Computed values

r2SCAN gives AlAs$_3$Ga$_3$P (space group No. 156) (+2% biaxial strain in the (0001) plane, other dimensions held) a lowest Γ-point phonon frequency excluding acoustic modes (imaginary reported as negative) of 53.58 1/cm.